- methylated amorphous SiO2 with 2.8 Si-CH3/nm² and 1.4 OH/nm² (model of SiOCH), bis(cyclopentadienyl)cobalt adsorbed on a full inhibitor layer of bis(dimethylamino)dimethylsilane (bound by SiMe2(NMe2)2 + H* → SiC4H12N* + C2H7N; 0.7 per nm²), slab cell with a surface area of 1.45 nm²: transition-state theory on optB88-vdW//r²SCAN+rVV10 (remark: not checked against measurements; one patch of a glass that a learned potential made; the slab may have a lower form; with estimated vibrations) Arrhenius activation energy for molecular desorption (250 °C) 0.70 eV, log10 k_des (k_des in s⁻¹) for desorption of the intact molecule at 150 °C 7.8, log10 k_des (k_des in s⁻¹) for desorption of the intact molecule at 250 °C 9.5, log10 k_des (k_des in s⁻¹) for desorption of the intact molecule at 350 °C 10.5